First-principles data

Within r2SCAN, neutral H at an interstitial site (H_i) in Ti5Ru6Al (Immm) (supercell of 24 atoms) is found to have a maximum change in position of a host atom of 0.082 angstrom.
SrRhAuGa2 (Cmme) was studied in HSE06, where its density of states within about 0.4 eV of the Fermi energy equals 0.323 states/eV per atom.
Within r2SCAN+D4, Br incorporated on the Se sublattice (Br_Se) in MgCdZn2Se4 (I-42m) (site fraction 1/16) is found to have a substitution energy of 1.33 eV.
Within r2SCAN, a (110) film of Y2RuCo (about 7 Å thick, with Cu for the outermost Co) is found to have a workfunction of 3.68 eV.
Within r2SCAN, Mg9In4 (I4/m) is found to have a lattice parameter a of 11.39 angstrom and a lattice parameter c of 4.508 angstrom.
Mg3Y4Ru2 (P2/m) was studied in PBEsol, where its ΔH_f equals -0.18 eV/atom.
Within PBEsol, the neutral N self-interstitial (N_i) in La4B2N5 (C2/m) (supercell of 33 atoms) is found to have a maximum change in position of a host atom of 0.630 angstrom.
Within HSE12s, Ca4Rh4In15Sn (Amm2) is found to have a density of states within about 0.4 eV of the Fermi energy of 0.194 states/eV per atom.